Computed values

Formula  Case  Functional  Remark  Result
(2×1) Si(001) with H termination everywhere else  band of the rock of GeH3 bonded to Ge (4 modes per cell) at the reacting site after the step Ge2H6(g) → GeH3* + GeH3* (at the two atoms of one dimer (bare Ge and bare Ge)), 2.4 nm² surface cell  r²SCAN+rVV10  the product may have lower forms  harmonic wavenumber (intensity-weighted mean) 455 cm-1; harmonic wavenumber with D in place of H 334 cm-1
hydroxylated α-cristobalite SiO2(101) (single silanols, 4.9 OH/nm²)  gain peak (mostly the antisymmetric C-H stretch of CH3 bonded to C) in the infrared difference spectrum (after less before, reacting groups only, field normal to the surface, 20 cm-1 line width) of the step O-H* + Mo(NtBu)2(NMe2)2 → O-Mo(NtBu)2(NMe2)* + HNMe2, 1.6 nm² surface cell  r²SCAN+rVV10  such values missed their lab check in r2SCAN+rVV10; the product may have lower forms  harmonic wavenumber 3104 cm-1